First-principles data

formula; symmetry; system; method; remark; result
Ga0.6875In0.3125P–GaAs heterointerface on GaAs(001); -; -; HSE06 with spin–orbit coupling; -; "CBO (GaAs relative to Ga0.6875In0.3125P) -0.264 eV; VBO (Ga0.6875In0.3125P relative to GaAs) -0.392 eV; theoretical band gap Eg of Ga0.6875In0.3125P 1.96 eV; theoretical band gap Eg of GaAs 1.30 eV"
P63/mmc MoTe2(0001) on Fm-3m Rb2SnCl6(111); -; -; r²SCAN+rVV10 with HSE06 band edges; -; "VBO (MoTe2 relative to Rb2SnCl6) 2.71 eV; CBO (MoTe2 relative to Rb2SnCl6) 0.139 eV"
FeCo (110)/cubic GaN (110) stack; -; -; r²SCAN+rVV10; this method failed a lab check: work of separation; interfacial work of separation 2.48 J/m^2
SiS2 (010)/Bi2TeO5 (100) stack; -; -; r²SCAN+rVV10 with HSE06 band edges; -; "VBO (SiS2 relative to Bi2TeO5) -0.697 eV; CBO (SiS2 relative to Bi2TeO5) 0.0923 eV"
SnNb2O6 (100)/CuInSe2 (101) stack; -; -; r²SCAN+rVV10 with HSE06 band edges; -; "VBO (SnNb2O6 relative to CuInSe2) -0.546 eV; CBO (SnNb2O6 relative to CuInSe2) 1.19 eV"
In0.4375Ga0.5625As0.625Sb0.375–InP0.6875As0.3125 heterointerface on InAs(001); -; -; HSE06 with spin–orbit coupling; -; "CBO (InP0.6875As0.3125 relative to In0.4375Ga0.5625As0.625Sb0.375) 0.0370 eV; VBO (In0.4375Ga0.5625As0.625Sb0.375 relative to InP0.6875As0.3125) 0.494 eV; theoretical band gap Eg of In0.4375Ga0.5625As0.625Sb0.375 0.239 eV; theoretical band gap Eg of InP0.6875As0.3125 0.770 eV"
Fd-3m LaMg2(100) on P4/nmm TaMoN(001); -; -; r²SCAN+rVV10; -; "interfacial work of separation 1.93 J/m^2; minimum atom–atom distance between film and substrate 2.09 Å; CPD 0.789 eV"
Al0.8125Ga0.1875As0.6875P0.3125/GaAs on GaAs(001); -; -; HSE06 with spin–orbit coupling; -; "CBO (GaAs relative to Al0.8125Ga0.1875As0.6875P0.3125) -0.0355 eV; VBO (Al0.8125Ga0.1875As0.6875P0.3125 relative to GaAs) -0.579 eV; theoretical band gap Eg of Al0.8125Ga0.1875As0.6875P0.3125 1.92 eV; theoretical band gap Eg of GaAs 1.30 eV"
Cu(001) on Li3PO4(110) (lithiophosphate structure); -; -; r²SCAN+rVV10 with HSE06 band edges; -; electron injection barrier 4.26 eV
2D heterostructure PtSeTe/HfSeS; -; -; r²SCAN+rVV10 with HSE06 band edges; "unreliable, as it has next to no gap; this method failed a lab check: barrier for holes"; VBO (HfSeS relative to PtSeTe) -1.20 eV
Nd2O2Se (01-11)/LaOF (100) stack, lattice match 3; -; -; r²SCAN+rVV10; -; "interfacial work of separation 1.09 J/m^2; minimum atom–atom distance between film and substrate 2.33 Å; interfacial dipole shift 1.64 eV"
Fm-3m VN(100) on P4/nmm ZrS(001); -; -; r²SCAN+rVV10; -; "interfacial work of separation 0.712 J/m^2; minimum atom–atom distance between film and substrate 2.80 Å; CPD 0.431 eV"
I41/amd TiO2(112) on F-43m AlAs(110); -; -; r²SCAN+rVV10; -; "interfacial work of separation 0.897 J/m^2; minimum atom–atom distance between film and substrate 1.74 Å; interfacial dipole shift -0.150 eV"
HfRu (100)/CaTa4O11 (10-12) stack; -; -; r²SCAN+rVV10; this method failed a lab check: work of separation; interfacial work of separation 2.87 J/m^2
CoAl–GaSb (100) interface; -; -; r²SCAN; -; interface energy E_int 1.38 J/m^2
I-42d ZnSnAs2(101) on Fm-3m Li2O(111); -; -; r²SCAN+rVV10; -; "interfacial work of separation 0.340 J/m^2; minimum atom–atom distance between film and substrate 1.97 Å; interfacial dipole shift 1.51 eV"
2D heterostructure HfSe2/MgAl2Se4; -; -; r²SCAN+rVV10 with HSE06 band edges; -; CBO (HfSe2 relative to MgAl2Se4) -1.48 eV
Pbcn W2C(010) on Fd-3m Si(110); -; -; r²SCAN+rVV10; this method failed a lab check: work of separation; interfacial work of separation 3.80 J/m^2
Nb3Au (100) on a CaTiO3 (010) substrate; -; -; r²SCAN+rVV10 with HSE06 band edges; this method failed a lab check: a barrier's change between two metals on one substrate; "electron injection barrier 0.243 eV; hole injection barrier 3.68 eV"
Ca2Ga2O5 (010)/trigonal SiO2 (10-10) stack; -; -; r²SCAN+rVV10 with HSE06 band edges; -; "VBO (Ca2Ga2O5 relative to SiO2) 1.85 eV; CBO (Ca2Ga2O5 relative to SiO2) -2.01 eV"
SrHfO3 (001)/CoCr2O4 (110) stack, lattice match 2; -; -; r²SCAN+rVV10 with HSE06 band edges; -; "VBO (SrHfO3 relative to CoCr2O4) -1.72 eV; CBO (SrHfO3 relative to CoCr2O4) 0.168 eV"
Sn gate electrode on HfO2; -; -; r²SCAN with HSE06 band edges; "a learned potential made the glass; doubtful"; hole injection barrier 3.67 eV
NbRuSb (110)/Si3Ge (112) [diamond structure (110)] stack; -; -; r²SCAN+rVV10; -; "interfacial work of separation 2.52 J/m^2; minimum atom–atom distance between film and substrate 2.45 Å; interfacial dipole shift -1.02 eV"
AlP (111)B/Te2O5 (100) stack, lattice match 3; -; -; r²SCAN+rVV10 with HSE06 band edges; -; "VBO (AlP relative to Te2O5) 1.37 eV; CBO (AlP relative to Te2O5) 0.303 eV"
P-3m1 Ni2In3(01-11) on Fm-3m TiN(100), fit 2; -; -; r²SCAN+rVV10; -; "interfacial work of separation 1.24 J/m^2; minimum atom–atom distance between film and substrate 1.93 Å; CPD 1.45 eV"
In4Te3 (100)/La2GeI2 (0001) stack; -; -; r²SCAN+rVV10; -; "interfacial work of separation 0.287 J/m^2; minimum atom–atom distance between film and substrate 3.14 Å; interfacial dipole shift -0.185 eV"
TlInS2 (0001)/TiO2 (101) [I4_1/amd] stack; -; -; r²SCAN+rVV10; -; "interfacial work of separation 0.232 J/m^2; minimum atom–atom distance between film and substrate 2.88 Å; interfacial dipole shift -0.740 eV"
Fm-3m Pt(111) on P63/mmc Li3As(0001); -; -; r²SCAN+rVV10; -; "minimum atom–atom distance between film and substrate 2.28 Å; interfacial dipole shift 3.65 eV"
LaPtGe2; Immm; (001) face; r²SCAN; -; surface energy 1.15 J/m^2
2D heterostructure W0.75Mo0.25S2/ZrS2; -; -; r²SCAN+rVV10 with HSE06 band edges; -; CBO (W0.75Mo0.25S2 relative to ZrS2) 1.06 eV
ZnTe (100)/BaNiF6 (11-20) stack; -; -; r²SCAN+rVV10 with HSE06 band edges; -; "VBO (ZnTe relative to BaNiF6) 3.65 eV; CBO (ZnTe relative to BaNiF6) 1.70 eV"
SrBi2Nb2O9; Cmc2_1; -; r²SCAN; -; ΔHf -2.50 eV atom⁻¹